DFT results

Crystal; Symmetry; Theory; E_f [eV atom⁻¹]; lab value
L12 Rh3Ta; Pm-3m; vdW-DF2; -0.56; -
lanthanum copper oxysulfide; P4/nmm; vdW-DF2; -2.23; -
alpha-anhydrous beryllium sulfate; -; r2SCAN; -1.98; formation enthalpy = -2.066 eV/atom (298 K)
TiRh3; Pm-3m; r2SCAN+rVV10; -0.67; -